Computed values

| crystal | symmetry | theory | remark | net magnetization [μB/atom] |
|---|---|---|---|---|
| RuLa4N5 | Immm | r²SCAN+rVV10 | - | 0.08 |
| Bi3Ho8O8Te | P-3m1 | r²SCAN | 4f moments left out | 0.00 |
| cubic Mo2HfO8 | P2_13 | r²SCAN | - | 0.00 |
| K2Si4O9 | C2/m | r²SCAN | - | 0.00 |
| Nb2ZrSc3N6 | Cmcm | PBEsol | - | 0.00 |
| Th2NbN3 | Immm | r²SCAN | - | 0.00 |
| In4ZnMgGe2N8 | P1 | r²SCANh | - | 0.00 |
| Co2Fe19Ta19Zr2Sr8Sb21S8 | P3m1 | r²SCAN | the magnetic order is undecided | 0.00 |